First-principles data

Compound & Symmetry & Case & Method & Remark & Result \\
\hline
rhombohedral Ba$_8$AuAg$_3$ & R$\bar{3}$m, rhombohedral & neutral vacancy on the Ba sublattice (next to 2 Ag and 1 Au), cell size N$_{atoms}$ = 24 & HISS & - & electronic density of states near the Fermi level (within about 0.4 eV) 0.862 states/eV per atom \\
trigonal In$_3$Ga$_3$N$_4$As$_2$ & P3m1, trigonal & neutral As-on-Ga antisite (site 2 of 3), cell size N$_{atoms}$ = 36 & DFT-HSE06 & - & electronic density of states near the Fermi level (within about 0.4 eV) 0.094 states/eV per atom \\
Fr$_2$PtI$_6$ & - & (111)-oriented film, thickness ≈ 13 Å, indices referred to the ordered cell, Cs substituted for the outermost Fr & HSE12 & - & E$_{vac}$ − E$_{VBM}$ 6.25 eV \\
orthorhombic Ta$_4$Mo$_3$Ir & Pmmm, orthorhombic & Hf-on-Ta substitution (next to 4 Ir and 4 Mo), dopant: Hf, 25% & DFT-r2SCAN & doubtful: the average over energy may be far from the value at the Fermi level itself, and can even change the other way & electronic density of states near the Fermi level (within about 0.4 eV) 0.590 states/eV per atom \\